compound  space group  system  theory  remark  result
diamond cubic silicon  -  substitutional Al dopant next to interstitial Cr (Al_Si–Cr_i), charge +1, spin 2, about Cs symmetry, nucleus: Si with 4 Si at 2.33 to 2.41 Å and 1 Cr at 2.55 Å, 2.55 Å from the atom with the most spin  DD-PBE0 on HSE06 geometries  the isotropic part lacks core polarization  isotropic ²⁹Si hyperfine parameter A_iso 8.02 MHz; ²⁹Si dipolar hyperfine coupling T (A∥ = a_iso + 2T) 0.83 MHz
a-SiO2 (4.1 OH/nm²)  -  reaction O-H* + Ru(tmm)(CO)3 → O-Ru(CO)3(tmm·H)* (Ru(tmm)(CO)3 = tricarbonyl(trimethylenemethane)ruthenium) at a full inhibitor layer of acetic acid (bound by AcOH + OH* → C2H3O2* + H2O; 3.4 per nm²), less one molecule per cell,, surface cell area 1.45 nm², p = 10 Pa  transition-state theory on ωB97M-V//r2SCAN+rVV10  not checked against measurements; one patch of a glass that a learned potential made; the product can fall back, so it assumes a further step that takes 1 s; the slab has a lower form; with estimated vibrations  log10 of the site-normalized net reaction rate in s⁻¹ at 150 °C, with competing channels neglected -10.0; log10 of the site-normalized net reaction rate in s⁻¹ at 250 °C, with competing channels neglected -10.5; log10 of the site-normalized net reaction rate in s⁻¹ at 350 °C, with competing channels neglected -11.1
conversion of adsorbed CH2C(C)NCHC and adsorbed oxygen into adsorbed CHC(C)NCHC and adsorbed OH on Ni(111)  -  -  optB88-vdW//rev-vdW-DF2  the same calculation in rev-vdW-DF2 missed its lab check  activation energy Ea (reference: reactants adsorbed separately) 1.36 eV
bare NiAl(110)  -  surface Al atom (bonded to 6 Ni and 4 Al, and to O of the adsorbate; 0.1 Å above the adsorbate-free surface's top heavy atom; one of 2 alike) beside intact adsorbed O3, coverage 1.08 per nm²  r2SCAN+rVV10  at best metastable, as a reacted form is lower  shortest Al–Ni bond length 2.46 Å; longest Al–Ni bond 2.65 Å; lower end of the Al–Al bond-length range 2.88 Å; Al-Al bond length (max) 2.99 Å; Al(surface)-O(adsorbate) bond distance 1.87 Å
amorphous carbon hydrogenated to 36 at.% H (model composition C96H54)  -  reaction C=C + H2O → C(OH)-CH of one molecule with one C=C bond, at one 1.35 Å bond picked for a low transition state, with the attacked C bonded to 3 C, and the double bond's other C to 3 C at angles of 109° and 115° to the bond, in the product  r2SCAN+rVV10  the glass is a bond-switching model  q_Bader(attacked C) 0.44 e; Bader charge of the double bond's other C -0.01 e; partial charge (Bader) on the molecule's O -1.13 e; net atomic charge of the transferred H from Bader analysis 0.04 e
a free-standing (112) film of 8 cation layers cut from tetragonal (P42/nmc) ZrO2  -  indexed on a 3.6 × 3.6 × 5.2 Å cell, with 3 × (O replaced by NH) on each face per 37 Å² cell  r2SCAN on r2SCAN+rVV10 geometries  not checked against measurements  surface energy (mean of both faces, relative to the crystal and free NH3 and H2O at 0 K) 2.87 J/m²; E_rel w.r.t. bulk monoclinic P21/c, NH3(g) and H2O(g) at 0 K 906.9 meV per cation; energy of the parent bulk crystal relative to the bulk monoclinic (P21/c) phase 79.8 meV per cation; reaction energy relative to the bare film per O replaced by NH, with NH3 consumed and H2O released (negative if favorable) 0.889 eV
MoCl4 adsorbed on Si-terminated tetragonal MoSi2(112)  -  -  rev-vdW-DF2  -  d_min(Mo–Si), adsorbate Mo to surface Si 2.43 Å; shortest bond between an Mo atom of the adsorbate and an Mo atom of the surface 3.08 Å; d_min(Cl–Si), adsorbate Cl to surface Si 2.23 Å; length of the longest Mo-Cl bond within the adsorbed species 2.62 Å
NiSi  Pnma  free-standing 1.67 nm thick (001) film, 24 atomic layers, both faces Si-terminated and cut 0.59 Å above the next Ni layer, 300 K, current along [010]  RPBE on rescaled r2SCAN geometries  not checked against measurements; a slightly lower magnetic state may exist  conductance per unit width in the ballistic limit (Fermi energy shifted by -0.2 eV) 10.7 G₀/nm; conductance per unit width in the ballistic limit (Fermi energy shifted by -0.1 eV) 10.8 G₀/nm; conductance per unit width in the ballistic limit (Fermi energy shifted by +0.1 eV) 11.3 G₀/nm; conductance per unit width in the ballistic limit (Fermi energy shifted by +0.2 eV) 11.0 G₀/nm
bare AlN(10-10)  -  ordered monolayer of the thiol C18H38S (R-SH → RS* + H*, R = octadecyl, H* on a surface anion), 2.59 molecules per nm², 2 per cell  r2SCAN+rVV10 on rev-vdW-DF2 geometries  not checked against measurements  average reaction energy per adsorbate (uncoated surface and gas as reference, negative = favourable) -4.62 eV
shorted LaNiO3(001)/BaTiO3(001)/LaNiO3(001) MFM stack (tetragonal P4mm ferroelectric, NiO2 electrode termination)  -  17 cation planes thick, ending in BaO, cubic perovskite LaNiO3 strained to fit the film, abrupt single-domain model, at the interface that the polarization points toward  r2SCAN+rVV10  not checked against measurements  density of atomic contacts across the interface between film-side Ba and electrode-side Ni 25.4 per nm²; shortest Ba(film)–Ni(electrode) distance 3.35 Å; average Ba(film)–Ni(electrode) contact distance 3.35 Å; density of atomic contacts across the interface between film-side Ba and electrode-side La 6.4 per nm²; shortest Ba(film)–La(electrode) distance 3.67 Å; average Ba(film)–La(electrode) contact distance 3.67 Å
H transfer from adsorbed acac to the Cu(111) surface to form adsorbed CH3C(O)CHC(CH2)O  -  acac: acetylacetonate  harmonic transition-state theory on r2SCAN+rVV10//rev-vdW-DF2  the same calculation in rev-vdW-DF2 missed its lab check on barriers  base-10 logarithm of the forward reaction rate constant in s⁻¹ at 200 °C 2.4; base-10 logarithm of the forward reaction rate constant in s⁻¹ at 300 °C 4.0; base-10 logarithm of the forward reaction rate constant in s⁻¹ at 400 °C 5.2; base-10 logarithm of the per-site reverse rate constant in s⁻¹ at 300 °C and unit coverages 6.0
aqueous reaction between Si(OH)2(NH2)(N(SiH3)2) and H2O yielding Si(OH)3(NH2) plus SiH3(NHSiH3)  -  undissociated solutes at 1 mol L⁻¹ in pure water, no explicit solvent molecules  LC-ωPBE-D3(BJ)/SMD//B3LYP-D4  checked against only a few measurements  Gibbs free energy change for the reaction at 25 °C -34.6 kJ/mol
additional cadmium atom in the amorphous Al2O3 matrix  -  averaged over the lowest-energy site in each cell  PBEsol on r2SCAN geometries  not checked against measurements; a learned potential made the glass  (+2/0) thermodynamic transition level above the valence band edge 2.19 eV
surface reaction RhH(PF3)* → Rh(PF3)* + H* on the Si-terminated MnP-type RhSi(011) surface (axes b < a < c)  -  -  r2SCAN+rVV10//rev-vdW-DF2  the same calculation in rev-vdW-DF2 missed its lab check  Ea from the adsorbed reactant 0.80 eV
hafnium monosilicide  Pnma  N substituting for Si in an off-center position  RPBE  not checked against measurements  relative formation energy of N (most stable site = 0) under extreme Hf-rich conditions, at which a native defect forms at no energy cost 0.00 eV; relative formation energy of N (most stable site = 0) under extreme Si-rich conditions, at which a native defect forms at no energy cost 1.20 eV; E_f − E_f,min for N sites at mid-range chemical potentials 0.00 eV
zinc-blende Si0.5Ge0.5  F-43m  germanium–silicon divacancy (VGe–VSi), an ordered alloy, charge -3, spin 1/2, about C1 symmetry, nucleus: Ge with 3 Si at 2.42 to 2.45 Å, 3.41 Å from the atom with the most spin  DD-PBE0 on HSE06 geometries  sensitive to the k-mesh  Voronoi atomic spin population ρ 0.123 electrons